Formula, Space group, Theory, Remark, Electron effective mass m* [m_e]
ordered Cd0.2Zn0.8Te, #160, HISS, -, 0.12
NaFeO6Cl, #149, r²SCAN, doubtful, 4.38